Simulation summary

When a Si atom (in C4H10NSi; bonded to N, and to 3 Ir of the surface) of reacted SiH3(NEt2) (split into C4H10NSi (on Ir) and 3 × H (on Ir)) on bare Ir(111) (coverage 0.98 per nm²) is calculated with r2SCAN ΔSCF on r2SCAN+rVV10 geometries (remark: its lab check passed, but had no case like this; other products may be lower), the core-level Si 2p3/2 binding energy (from the Fermi level, calibrated to one measured line) is 99.74 eV.
When Cd2PdLa (Cmcm, orthorhombic) (r2SCAN cell and atomic positions, with b > c > a) is calculated with HSE06 + Boltzmann transport with a constant mean free path (remark: the same calculation in r2SCAN missed its lab check; a component's sign depends on the scattering that is assumed; so anisotropic that a polycrystal's value can lie far from the mean), the ordinary weak-field Hall coefficient at 295 K (negative if electron-like) (field along a) is 1.11 ×10⁻¹⁰ m³/C, the ordinary weak-field Hall coefficient at 295 K (negative if electron-like) (field along b) is 4.85 ×10⁻¹⁰ m³/C, the ordinary weak-field Hall coefficient at 295 K (negative if electron-like) (field along c) is 4.09 ×10⁻¹⁰ m³/C and the ordinary weak-field Hall coefficient at 295 K (negative if electron-like) (averaged over directions) is 3.35 ×10⁻¹⁰ m³/C.